Simulation summary

| Crystal | System | Theory | Remark | Smallest-magnitude principal value of the ²⁵Mg hyperfine tensor [MHz] | Principal value of A(²⁵Mg) with the second-largest magnitude [MHz] | Largest-magnitude principal value of the ²⁵Mg hyperfine tensor [MHz] |
|---|---|---|---|---|---|---|
| magnesium oxide | Al(Mg)-H(i) associate, charge +1, spin 1/2, about Cs symmetry, nucleus: Mg with 1 H at 1.84 Å and 6 O at 2.03 to 2.43 Å, 1.84 Å from the atom with the most spin | HSE06 hybrid DFT | this charge is never the stable one; the isotropic part lacks core polarization | 0.05 | 0.11 | -2.83 |
| low quartz (silica) | Mg(Si)-S(O) associate, charge +1, spin 1/2, about C1 symmetry, nucleus: Mg with 4 O at 1.84 to 2.16 Å, part of the defect, 3.45 Å from the atom with the most spin | HSE06 hybrid DFT | this charge is never the stable one; the isotropic part lacks core polarization | 0.43 | 0.72 | 0.84 |
| aluminum nitride | Mg(Al)-Mg(Al) associate, charge -1, spin 1/2, about Cs symmetry, nucleus: Mg with 4 N at 2.00 to 2.07 Å, part of the defect, 2.07 Å from the atom with the most spin | HSE06 hybrid DFT | the isotropic part lacks core polarization | 2.18 | 5.74 | 5.88 |
| gallium phosphide | Mg(Ga)-Va(P) associate, charge -3, spin 1/2, about Cs symmetry, nucleus: Mg with 3 P at 2.59 to 2.64 Å and 3 Ga at 2.80 to 2.95 Å, part of the defect, 2.94 Å from the atom with the most spin | HSE06 hybrid DFT | the isotropic part lacks core polarization | 0.20 | 2.13 | 2.55 |
| β-gallium oxide | Be(Ga)-Mg(Ga) associate, charge -1, spin 1/2, on the Ga site with 4 O at a mean 1.84 Å and the Ga site with 6 O at a mean 2.00 Å, about C1 symmetry, nucleus: Mg with 6 O at 2.00 to 2.17 Å, part of the defect, 2.17 Å from the atom with the most spin | HSE06 hybrid DFT | the isotropic part lacks core polarization | 1.19 | 1.90 | 1.91 |